The removal of one surface atom as SiCl2(g) on silicon (100)-(2×1) with a single hydrogen on each dimer atom, after 1.7 H per nm² are replaced by chlorine (1.18 nm² supercell) was studied in RPBE//r2SCAN+rVV10 (remark: not checked against measurements; an upper bound), where its energy of removal at the most favourable site found, using surface ligands where any are needed equals 4.38 eV.

The removal of one surface atom as Cu(g) on Cu(111) surface carrying 4.6 adsorbed bromine atoms per nm², with no termination before adsorption (0.66 nm² supercell) was studied in RPBE//r2SCAN+rVV10 (remark: not checked against measurements; an upper bound), where its energy of removal at the most favourable site found, using surface ligands where any are needed equals 3.34 eV.

Within r2SCAN+rVV10, the removal of one surface atom as GeO(g) on Si0.5Ge0.5(100)-(2×1), with one Cl on each dimer atom, after adsorbing 19.6 O per nm² (1.23 nm² cell) (remark: not checked against measurements; a rebuilt layer, which a real surface needn't reach; an upper bound; one random arrangement of the alloy) is found to have an energy of removal at the most favourable site found, using surface ligands where any are needed of 2.84 eV.

The removal of one surface atom as HfF4(g) on bare m-HfO2(001) in a rearranged geometry after 1:2 exchange of oxygen for fluorine at 8.5 O sites/nm² (1.05 nm² supercell) was studied in r2SCAN+rVV10 (remark: not checked against measurements; a rebuilt layer, which a real surface needn't reach; an upper bound), where its energy of removal at the most favourable site found, using surface ligands where any are needed equals 3.74 eV.